{"formula": "orthorhombic V4P2N", "sg": "Pbam", "xc": "r2SCAN", "shortest V–N bond length [Å]": 1.96, "shortest V–P bond length [Å]": 2.37}
{"formula": "Na3Ba7Pt2", "sg": "Cmmm", "xc": "r2SCAN", "shortest Ba–Pt bond length [Å]": 3.05, "closest Na–Na contact distance [Å]": 4.21, "shortest Na–Ba bond length [Å]": 4.30}
{"formula": "monoclinic C6H4Cl2N2O", "sg": "C2/c", "xc": "r²SCAN+rVV10", "shortest H–N bond length [Å]": 1.03, "shortest C–H bond length [Å]": 1.08, "shortest C–O bond length [Å]": 1.22, "shortest C–N bond length [Å]": 1.33, "closest C–C contact distance [Å]": 1.38, "shortest C–Cl bond length [Å]": 1.72}
{"formula": "rhombohedral Mn3TiO8", "sg": "R-3m", "xc": "r²SCAN+U+rVV10", "shortest Mn–O bond length [Å]": 1.90, "shortest Ti–O bond length [Å]": 1.96}
{"formula": "tetragonal SrPd4As3", "sg": "P4/mmm", "xc": "r2SCAN", "shortest Pd–As bond length [Å]": 2.53, "shortest Sr–As bond length [Å]": 3.31}
{"formula": "orthorhombic Sc5Pt6Al", "sg": "Immm", "xc": "r2SCAN", "shortest Pt–Al bond length [Å]": 2.72, "shortest Sc–Pt bond length [Å]": 2.78}
{"formula": "orthorhombic Ba3LaS4", "sg": "Cmmm", "xc": "r²SCAN+rVV10", "shortest La–S bond length [Å]": 2.97, "shortest Ba–S bond length [Å]": 3.12}
{"formula": "tetragonal BaCu8Zn4", "sg": "I4/mmm", "xc": "r2SCAN", "closest Zn–Zn contact distance [Å]": 2.43, "closest Cu–Cu contact distance [Å]": 2.48, "shortest Ba–Cu bond length [Å]": 3.21}
{"formula": "monoclinic Ba3GaSb", "sg": "C2/m", "xc": "r²SCAN+rVV10", "closest Ga–Ga contact distance [Å]": 2.84, "shortest Ba–Ga bond length [Å]": 3.26, "shortest Ba–Sb bond length [Å]": 3.48, "closest Ba–Ba contact distance [Å]": 3.52}
{"formula": "Pt3Ga2Sn", "sg": "P21/m", "xc": "r2SCAN", "shortest Pt–Ga bond length [Å]": 2.47, "shortest Pt–Sn bond length [Å]": 2.65}
{"formula": "rhombohedral Rb2NpIr3O12", "sg": "R-3m", "xc": "r2SCAN", "shortest Ir–O bond length [Å]": 1.90, "shortest Np–O bond length [Å]": 2.06, "shortest Rb–O bond length [Å]": 3.12}
{"formula": "hexagonal Mg3Rh2AgIn3", "sg": "P-62m", "xc": "r2SCAN", "shortest Mg–Rh bond length [Å]": 2.73, "shortest Mg–Ag bond length [Å]": 2.75, "shortest Rh–In bond length [Å]": 2.88}
{"formula": "monoclinic NaGeTaO5", "sg": "C2/c", "xc": "r2SCAN", "shortest Ge–O bond length [Å]": 1.74, "shortest Ta–O bond length [Å]": 1.95, "shortest Na–O bond length [Å]": 2.31}
{"formula": "SrBiAuSe3", "sg": "P21/m", "xc": "r²SCAN+rVV10", "shortest Au–Se bond length [Å]": 2.59, "shortest Bi–Se bond length [Å]": 2.74, "shortest Sr–Se bond length [Å]": 3.11}
{"formula": "ZrCuP", "sg": "P4/nmm", "xc": "r2SCAN", "shortest Cu–P bond length [Å]": 2.42, "shortest Zr–P bond length [Å]": 2.70}
{"formula": "orthorhombic Y2Co5Ni5", "sg": "Pmmm", "xc": "r2SCAN", "closest Co–Co contact distance [Å]": 2.35, "shortest Co–Ni bond length [Å]": 2.41, "shortest Y–Ni bond length [Å]": 2.81}